Calculated properties

Calculations on Nb(Ga) in cubic Ba2GaNbO6 (barium gallium niobium oxide) [Fm-3m] with r2SCAN with HSE06 band edges (remark: further charges may be stable) yield a transition level above valence band (+2/+1) of 3.87 eV, a transition level below conduction band (+2/+1) of 0.94 eV, a transition level above valence band (+1/0) of 3.96 eV, a transition level below conduction band (+1/0) of 0.85 eV, a transition level above valence band (0/-1) of 4.00 eV and a transition level below conduction band (0/-1) of 0.81 eV. Calculations on CoAuTe4 [C2/m] with r2SCAN+rVV10 yield a field gradient Vzz (Au) of -21.9 ×10²¹ V/m² and a field gradient's asymmetry (Au) of 0.12. With r²SCAN, we obtain for cubic intermetallic Ba3Ir4Zn4 [I-43m] a quadrupole coupling size (Ir) of 530 MHz and a highest NQR line (Ir) of 265 MHz. Calculations on cubic intermetallic HfFeIrAl [F-43m] with HSE06 + SOC yield a undoped conductivity over relaxation time (900 K) of 0.0035 ×10¹⁸ per Ω m s. With r2SCAN+rVV10, we obtain for hexagonal ZrCl3 (zirconium chloride) [P6_3/mcm] a cohesive energy of 4.59 eV per atom. With r2SCAN+U, we obtain for monoclinic NiSO4·H2O [C2/c] (absolute temperature 300 K) a lattice thermal conductivity within one 100 nm grain (a) of 5.4 W/(m K), a lattice thermal conductivity within one 100 nm grain (b) of 4.4 W/(m K) and a lattice thermal conductivity within one 100 nm grain (c) of 4.2 W/(m K). Calculations on hexagonal intermetallic Ru3Pt [P-6m2] with r²SCAN yield a field gradient Vzz (Pt) of 1.47 ×10²¹ V/m² and a field gradient's asymmetry (Pt) of 0.00. Calculations on orthorhombic CoHf6N4 (cobalt hafnium nitride) [Cmcm] with r2SCAN + SOC yield a magnetic anisotropy constant of 0.11 MJ/m³ and a magnetic anisotropy energy of 0.10 meV per magnetic atom.